Calculated properties

formula	space group	system	method	remark	result
amorphous InGaZnO4	-	O atom (bonded to 2 Ga and 2 Zn; to 1 In, 1 Ga and 2 Zn without the defect; 2.13 Å from the defect) at an O vacancy (charge +2; the missing O was bonded to 2 Ga and 1 Zn; nearest metals Zn at 1.6 Å, Ga at 2.3 Å, Ga at 2.3 Å, Ga at 2.6 Å and Ga at 3.2 Å)	LAK on r²SCAN geometries	such values missed their lab check; a learned potential made the glass; the sign means little, as η is near 1	¹⁷O NMR quadrupolar coupling parameter C_Q -2.55 MHz
aqueous cleavage of the Si-Si bond of SiH3-SiH3 (a cluster model of silicon) by water (helped by ethylenediamine)	-	plus 3 explicit H2O, etchant conc. 1 M, proceeding associatively	ωB97M-V/SMD//B3LYP-D4	this method missed its lab check	relative Gibbs energy of the pre-reactive complex (25 °C, separated reactants as zero) 30.7 kJ/mol; relative Gibbs energy of TS1 (Si-O bond forming and H transfer, 25 °C, separated reactants taken as zero) 70.3 kJ/mol; free-energy difference at 25 °C (first intermediate, an adduct, minus separated reactants) 66.6 kJ/mol; G_rel of the second TS (Si–Si bond rupture, 25 °C, zero at the isolated reactants) 66.9 kJ/mol; ΔG(separated reactants → Int2) at 25 °C, with the bond cleaved and a new substituent on the central atom 49.6 kJ/mol; G(Int3) − G(separated reactants) at 25 °C (Int3: bond cleaved, new group on the centre) 51.2 kJ/mol
gaseous WCl5⁻	-	triplet, anion of: tungsten pentachloride	ωB97X-D3(BJ)	-	minimum center–ligand bond length r(W–Cl) 2.281 Å; longest W–Cl distance from the central atom to a ligand 2.391 Å; smallest angle subtended at tungsten by two bonded chlorine atoms 90 °; ∠(Cl–W–Cl)_max 180 °
SiO2-on-Si3N4 structure	-	N atom (bonded to 3 Si at 1.69 to 1.75 Å; 2.7 Å from the defect's centre; 6.5 Å into the amorphous Si3N4 from the interface) at an N vacancy (charge -2; spin moment 1 μB; 4.6 Å into the amorphous Si3N4 from the interface) in a stack	HSE06 ΔSCF	atoms' shifts narrowly missed their lab check; one small model of the interface; the mean of any spin-split line; atoms move off their sites	core-level shift (CLS) of N 1s from its mean binding energy inside the pristine (defect-free) amorphous Si3N4 -1.98 eV
aqueous [CeF(OH)(H2O)5]⁺	-	distorted capped trigonal prismatic, doublet	ωB97M-V/SMD//B3LYP-D4 with no outer waters	-	Wiberg index W_Ce–F 0.68; Ce–OH Wiberg bond index 0.70; lowest Ce–OH2 Wiberg bond index 0.22; largest Ce–O(water) Wiberg bond index 0.29
clean (010) face of orthorhombic NiSi (Pnma, shortest axis b)	-	C atom (bonded to 2 H, N and C) of intact adsorbed HNEtMe, coverage 0.89 × 10¹⁴ cm⁻²	RPBE ΔSCF on r²SCAN+rVV10 geometries	not checked against measurements; the thin slab distorts; the surface is metastable, as it has a lower form	core-level C 1s binding-energy shift (relative to C bonded to 2 H, N and C in gaseous HNEtMe, after adding the adsorbate-free surface's work function) -0.39 eV
hydroxylated α-quartz SiO2(0001) with 9.7 geminal silanols per nm²	-	etch step (*O)SiF3 + H2O(g) → *OH + SiF3(OH)(g) (H2O breaking the last Si-O back bond; once the site has reacted with 1 HF), simulation cell with a 1.44 nm² cross-section parallel to the surface	rev-vdW-DF2//r²SCAN+rVV10	r2SCAN+rVV10 missed its lab check on barriers	intrinsic activation energy (relative to the adsorbed reactant) 1.24 eV; energy of the TS referenced to the separated reactants 0.86 eV; reverse activation energy from the adsorbed products 1.31 eV; highest overall barrier between any state and a later state, with the desorption step counted 1.24 eV
alpha-Al2O3	R-3c	Ge on Al's site, charge -2, spin 1/2, about C3 symmetry, nucleus: Al with 6 O at 1.87 to 2.06 Å, 2.94 Å from the atom with the most spin	DD-PBE0 on HSE06 geometries	this charge is never the stable one; the isotropic part lacks core polarization	²⁷Al isotropic hyperfine coupling constant 34.6 MHz; ²⁷Al dipolar hyperfine coupling b (A_∥ = a_iso + 2b) 5.21 MHz
O-doped rock-salt (Fm3̄m) Al0.83Sc0.17N with 6.25% O on the anion sublattice and 2.08% charge-compensating vacancies on the cation sublattice	-	relaxed lattice parameters and positions (zero stress), one Al39Sc8N45O3 SQS, no configurational averaging	LDA	the same calculation in r2SCAN+rVV10 missed its lab check	ΔE relative to wurtzite 83.9 meV per formula unit
the gas-phase reaction BMe3(OMe2) → BMe3 + Me2O	-	-	PBE0-D3(BJ)	-	B-O bond distance to the departing ligand in the reactant complex 1.829 Å; total bond order to the leaving ligand (Wiberg-Mayer analysis) 0.42; compliance-based force constant of the bond that breaks 29 N/m; Q_Bader(L), L = leaving ligand, reactant geometry 0.05 e; electronic bond dissociation energy without fragment relaxation 73 kJ/mol
amorphous oxide with a metal composition of In:Ga:Zn = 2:1:2	-	O atom (neighbours Ga at 1.81 Å (which has 4 O), In at 2.01 Å (4 O), Zn at 2.02 Å (4 O); 1.88 Å from the defect) at an O vacancy (charge +2; the missing O was bonded to 2 In, 1 Ga and 1 Zn; nearest metals Ga at 2.1 Å, Zn at 2.4 Å, In at 2.4 Å, In at 2.6 Å and Ga at 3.2 Å), broadened by 1 eV, energy scale aligned to the experimental peak of ZnO	LAK with a full core hole on r²SCAN geometries	such values missed their lab check; a learned potential made the glass	rising-edge energy at 0.25 Mb in the O K-edge absorption spectrum 531.48 eV; normalized first moment of the O K-edge XAS spectrum over 528–548 eV 538.65 eV; O K-edge XANES peak energy (peak 1 of 4) 534.3 eV; energy of the 2nd of 4 peaks in the O K-edge XANES 537.5 eV; O K-edge XAS peak energy E_peak (3rd of 4) 539.4 eV; E_peak (O K-edge XAS, peak 4 of 4) 544.8 eV
amorphous oxide with a metal composition of In:Ga:Zn = 5:1:6	-	O atom (neighbours Zn at 1.91 Å (which has 4 O), In at 2.06 Å (5 O), In at 2.20 Å (6 O), Zn at 2.26 Å (5 O)), defect-free, melt-quenched sample 2, broadened by 1 eV, energy scale aligned to the experimental peak of ZnO	LAK with a full core hole on r²SCAN geometries	not checked against measurements; a learned potential made the glass	X-ray absorption cross-section σ at O K-edge peak 1 of 3 0.81 Mb; O K-edge XANES peak height (absolute cross section, 2nd of 3 peaks) 0.70 Mb; O K-edge XANES peak cross-section (peak 3 of 3) 0.62 Mb